1. CsCl-type RuAl: optB88-vdW D(E) averaged from about 0.4 eV below to about 0.4 eV above E_F 0.788 states/eV per atom
2. Ni3InSnSe2 [R-3m], neutral Se interstitial, 28-atom cell: r2SCAN-L D(E) averaged from about 0.4 eV below to about 0.4 eV above E_F 0.453 states/eV per atom
3. TaPt2SSe5 [P3m1], neutral Ta interstitial, 36-atom cell: rVV10 D(E) averaged from about 0.4 eV below to about 0.4 eV above E_F 0.437 states/eV per atom
4. orthorhombic intermetallic Nb₇Mo₅ [Cmmm, orthorhombic]: r2SCAN+SOC D(E) averaged from about 0.4 eV below to about 0.4 eV above E_F 0.817 states/eV per atom
5. NbIr [P4/mmm], Rh substituting for Nb, 6.25% Rh: rev-vdW-DF2 D(E) averaged from about 0.4 eV below to about 0.4 eV above E_F 0.764 states/eV per atom
6. EuFe4Al8 [I4/mmm], neutral Fe vacancy, 26-atom cell: HSE06 D(E) averaged from about 0.4 eV below to about 0.4 eV above E_F 0.288 states/eV per atom, spin polarization near the Fermi level -18.81 %, net magnetic moment of the simulation cell (spin only) 30.94 Bohr magnetons, maximum local spin moment 6.852 Bohr magnetons
7. rhombohedral iridium cobalt silicide (IrCo₇Si₈) [R3, rhombohedral]: r2SCAN+rVV10 D(E) averaged from about 0.4 eV below to about 0.4 eV above E_F 0.408 states/eV per atom
8. La2Pd5PtSi [Cm]: r²SCAN D(E) averaged from about 0.4 eV below to about 0.4 eV above E_F 0.390 states/eV per atom